{"compound": "Hf3CN2", "space_group": "Immm", "method": "DFT (r2SCAN)", "average volume per atom [Å³/atom]": 11.9}
{"compound": "orthorhombic Mn2Ni", "space_group": "Immm, no. 71", "method": "r2SCAN+rVV10", "average volume per atom [Å³/atom]": 12.9}